cyclo[C(CHCH3)CHCHCHCH] adsorbed on Ni/Si-terminated NiSi(010) (axes b < a < c) by RPBE//rev-vdW-DF2 (remark: the same calculation in rev-vdW-DF2 missed its lab check) => adsorption energy (negative if bound) -1.50 eV, formation energy (against CH4(g) and H2(g)) 7.54 eV
amorphous Ga-Zn-O with Ga:Zn = 1:1, O atom (bonded to 1 Ga and 3 Zn; 3.86 Å from the defect) at an O vacancy holding one H (charge -1; as H on metal; the missing O was bonded to 2 Ga and 2 Zn; nearest metals Ga at 1.1 Å, Ga at 1.7 Å, Zn at 2.3 Å, Zn at 2.4 Å and Zn at 3.5 Å) by r²SCAN (remark: such values missed their lab check; a learned potential made the glass; metals trap two of the electrons) => quadrupole coupling C_Q of ¹⁷O 4.32 MHz, field-gradient asymmetry η 0.46